Computed values

Q: What does HSE06 give for CsMnP4O12 in P21?
A: The ion-clamped dielectric constant is 2.58, the RI is 1.61, the birefringence Δn is 0.051, the reflectance in the transparent region below the gap is 0.054 and the electronic polarizability volume is 21.4 Å³ per formula unit.